Calculated properties

crystal  case  functional  remark  ionisation energy [eV]
ordered In0.5Ga0.5Se  two-dimensional (2D) nanosheet, in-plane strain: +4%, biaxial  PBEsol  -  5.81
WSe2 (tungsten diselenide)  two-dimensional (2D) nanosheet  revPBE  -  5.01
TiBr2 (titanium dibromide)  two-dimensional (2D) nanosheet, uniaxial ε = +2.4% along the shortest lattice translation  PBEsol+SOC  -  4.36
ordered GaTe0.5Se0.5  two-dimensional (2D) nanosheet, in-plane strain: +1%, biaxial  LDA  doubtful  5.77
Tl3Ga3S2Se4  two-dimensional (2D) nanosheet  PBEsol  -  5.83
Ge2SeTe  sheet, +2% uniaxial strain in its plane, at right angles to a shortest lattice vector, other dimensions held  LDA+SOC  -  4.56
WSTe  two-dimensional (2D) nanosheet, in-plane strain: +0.5%, biaxial  PBE  doubtful  4.27
SnBiSbS4  two-dimensional (2D) nanosheet  r2SCAN  doubtful  6.00
SnGeS2Se2  sheet, -2% uniaxial strain along a shortest lattice vector  HSE06@PBE  -  6.13
SnPtSe4  two-dimensional (2D) nanosheet, in-plane strain: +2%, biaxial  PBEsol  -  5.58
GaSbSTe2  two-dimensional (2D) nanosheet  PBE  doubtful  5.81
HfZrSn4S12  two-dimensional (2D) nanosheet, uniaxial ε = +4% along the shortest lattice translation  PBE  -  6.84